Calculated properties

Task: estimate the r²SCAN-L result for BaZn2As2 in P-3m1 (-2% biaxial strain in the (0001) plane).
Answer: onset of strong absorption (10 per μm) 1.585 eV, reflectance at 589 nm 40.33 %, refractive index at 589 nm 3.938, extinction coefficient at 589 nm 1.420, refractive index at 193 nm 1.078 and extinction coefficient at 193 nm 2.239

Task: estimate the HSE result for BaAl2Ga2O7 in P63/m (at 1.5 GPa).
Answer: volume 12.1 Å³/atom